SnSiO4 (space group #65) (-3% biaxial strain in the (001) plane) was studied in GW (G₀W₀@PBEsol), where its calculated band gap equals 4.8 eV.
SnSi4Ge5 (space group #119) was studied in DFT-PBE, where its elastic Debye temperature equals 390.6 K.
AlGa2P2Sb (space group #156) (on the lattice of Ga2AlP2As) was studied in DFT (LDA), where its density of states within about 0.2 eV of the Fermi level equals 0.058 states/eV per atom.
Within SCAN, Cr2TiHfN4 (space group #10) (remark: doubtful) is found to have a density of states within about 0.2 eV of the Fermi level of 0.201 states/eV per atom, a spin polarisation near the Fermi level of -91.14 % and a largest spin moment on one atom of 2.448 μB.
MoW2Si6 (space group #21) (-0.5% uniaxial strain along [001]) was studied in hybrid DFT (HSE06) (remark: doubtful: it includes the strain energy of another functional's geometry), where its energy relative to the unstrained cell equals -0.533 meV/atom.
Within PET-MAD-S 1.6 (machine-learned potential), Cs2NaAlCl6 (space group Fm-3m) is found to have a volume of 27 Å³ per atom.
Within DFT-PBE, Sn3CdSr2O9 (space group #123) (at 4.5 GPa) is found to have a volume of 14 Å³ per atom.
Within DFT-PBE, Fe2CsSiAs (space group #107) (no spin) is found to have a density of states within about 0.4 eV of the Fermi level of 1.017 states/eV per atom.